Calculated properties

At the PBEsol level, the (11-20) surface of Cd2SnS2Se in P3m1 (7.9 Å film) shows a surface energy of 0.44 J/m².
According to PBEsol, a 2D form of AsP in C2/m, no. 12 (1 monolayer) has a valence band maximum below the vacuum level of 5.78 eV.